{"formula": "In3Al2As3Sb2", "sg": "Imm2", "xc": "PBEsol", "isotropic shear modulus μ (Hill approximation) [GPa]": 27.30, "VRH-averaged elastic modulus E [GPa]": 70.26, "Poisson's ratio (Voigt–Reuss–Hill average)": 0.287, "Vickers hardness H_V from an empirical formula [GPa]": 4.122, "polycrystalline P-wave velocity [km/s]": 4.242, "v_t (polycrystal) [km/s]": 2.319}
{"formula": "Sr2CuO2ClI", "sg": "I4mm", "xc": "SevenNet-l3i5 (machine-learned potential)", "isotropic shear modulus μ (Hill approximation) [GPa]": 13.23, "VRH-averaged elastic modulus E [GPa]": 33.37, "single-crystal elastic constant C11 [GPa]": 97.48, "single-crystal elastic constant C12 [GPa]": 41.87, "single-crystal elastic constant C13 [GPa]": 6.99, "single-crystal elastic constant C33 [GPa]": 11.50}
{"formula": "HfZr2Co4Si4", "sg": "Imm2", "xc": "MACE-MPA-0 (machine-learned potential)", "isotropic shear modulus μ (Hill approximation) [GPa]": 112.6, "VRH-averaged elastic modulus E [GPa]": 283.1, "ω_max(Γ) of the simulation cell [cm-1]": 414.0, "alloy formation enthalpy from the Immm parent compounds Hf3Co4Si4 and Zr3Co4Si4 [meV atom⁻¹]": -7.103, "Poisson's ratio (Voigt–Reuss–Hill average)": 0.257, "polycrystalline P-wave velocity [km/s]": 6.757}
{"formula": "Sc2BiO2", "sg": "I4/mmm", "xc": "MACE-MPA-0 (machine-learned potential)", "isotropic shear modulus μ (Hill approximation) [GPa]": 27.10, "VRH-averaged elastic modulus E [GPa]": 72.35, "single-crystal elastic constant C11 [GPa]": 138.4, "single-crystal elastic constant C12 [GPa]": 72.27, "single-crystal elastic constant C13 [GPa]": 31.35, "single-crystal elastic constant C33 [GPa]": 121.4}